Task: estimate the r²SCAN+rVV10 result for Pd3Pt4Al (No. 139).
Answer: bulk modulus 237 GPa